First-principles data

## Au₈In₂Al in Immm, no. 71
r2SCAN results
G-modulus: 16.8 GPa
Young's modulus (Y): 47.0 GPa
Poisson's ratio: 0.40
ρ: 14.9 g cm⁻³
B: 56.6 GPa
universal anisotropy factor AU: 5.8

## inverse perovskite Sc₃AlN
r2SCAN results
g(EF): 0.48 per eV per atom

## Mn₂P₅O₁₅ in P2/c, no. 13
r2SCAN+U results
Mn magnetic moment: 3.78 μ_B

## C5H10N2O in Cc
r2SCAN+rVV10 results
effective electron mass in the c direction: 1.9 m₀
electron effective mass me* along the b direction: 5.4 m₀
electron effective mass m* parallel to the reciprocal axis a*: 6.1 m₀